Calculated properties

Within DD-r2SCAN, substitutional N on the O site (NO) in monoclinic zirconia (oxygen site having 3 zirconium neighbours, mean distance 2.09 Å, excess of spin-up over spin-down worth 1 μB at charge +2 and 0 μB at charge +1, charge +2 relaxed to a metastable form) (remark: one charge is never the lowest (negative U); such barriers missed their lab check, and real ones can be far lower) is found to have a ΔE_b for electron capture, q = +2 (classical, from potential energy curves along the configuration coordinate) of 1.52 eV and a Marcus barrier height for electron trapping at the defect with charge +2 of 1.22 eV.

The S–vacancy complex (SO–VO) in monoclinic hafnium oxide [P21/c, No. 14] (O sites with 3 Hf ligands, mean bond length 2.08 Å, and 3 Hf ligands, mean bond length 2.08 Å, net spin moment 0 μB when the charge is +2 and 1 μB when it is +1, metastable geometry at charge +1) was studied in HSE06 (remark: it has rearranged away from the named sites; from an extrapolated curve; such barriers missed their lab check, and real ones can be far lower), where its ΔE_b for electron capture, q = +2 (classical, from potential energy curves along the configuration coordinate) equals 0.06 eV.

Within r2SCAN, the Si–H complex (Si_Ga–H_i) in wurtzite gallium nitride [P63mc, No. 186] (net magnetization 1 μB (q = +1), 0 μB (q = 0)) (remark: one charge is never the lowest (negative U); the pair isn't bound at some charges; such barriers missed their lab check, and real ones can be far lower) is found to have a ΔE_b for electron capture, q = +1 (classical, from potential energy curves along the configuration coordinate) of 0.05 eV, a Marcus barrier height for electron trapping at the defect with charge +1 of 0.07 eV, a classical barrier to hole trapping by the defect in charge state 0, from configuration-coordinate curves of 0.01 eV and a Marcus barrier for hole capture in charge state 0 of 0.01 eV.

Within r2SCAN, the W–H complex (W_Hf–H_i) in HZO (HfZrO4) [Pc, No. 7] (net magnetization 0 μB (q = +3), 1 μB (q = +2)) (remark: the pair isn't bound at some charges; from an extrapolated curve; such barriers missed their lab check, and real ones can be far lower) is found to have a ΔE_b for electron capture, q = +3 (classical, from potential energy curves along the configuration coordinate) of 0.60 eV.

Substitutional Re on the Ga site (ReGa) in β-gallium oxide [C2/m, No. 12] (gallium site having 4 oxygen neighbours, mean distance 1.84 Å, excess of spin-up over spin-down worth 0 μB at charge +4 and 1 μB at charge +3, charge +3 relaxed to a metastable form) was studied in r2SCAN (remark: one vibration describes it poorly; the host also self-traps holes; such barriers missed their lab check, and real ones can be far lower), where its classical barrier to hole trapping by the defect in charge state +3, from configuration-coordinate curves equals 0.38 eV and its Marcus barrier for hole capture in charge state +3 equals 0.22 eV.

The Pt interstitial (Pt_i) in alpha-alumina (overall spin moment 0 μB when the defect charge is 0, 1 μB when it is -1, metastable arrangement when it is 0) was studied in HISS (remark: one charge is never the lowest (negative U); one vibration describes it poorly; from an extrapolated curve; such barriers missed their lab check, and real ones can be far lower), where its ΔE_b for electron capture, q = 0 (classical, from potential energy curves along the configuration coordinate) equals 0.05 eV and its Marcus barrier height for electron trapping at the defect with charge 0 equals 0.00 eV.

The Ga–In complex (GaSi–InSi) in diamond cubic silicon (net magnetization 1 μB (q = -1), 0 μB (q = -2)) was studied in DD-r2SCAN (remark: the pair isn't bound at some charges; from an extrapolated curve; such barriers missed their lab check, and real ones can be far lower), where its classical barrier to hole trapping by the defect in charge state -2, from configuration-coordinate curves equals 2.45 eV.

Within HISS, Mg on Si's site next to interstitial F in 4H-SiC [P63mc] (on the hexagonal site of Si, net spin 1 μB at charge -2 and 0 μB at charge -3) (remark: one charge is never the lowest (negative U); the pair isn't bound at some charges; such barriers missed their lab check, and real ones can be far lower) is found to have a ΔE_b for electron capture, q = -2 (classical, from potential energy curves along the configuration coordinate) of 0.04 eV, a Marcus barrier height for electron trapping at the defect with charge -2 of 0.06 eV and a Marcus barrier for hole capture in charge state -3 of 0.95 eV.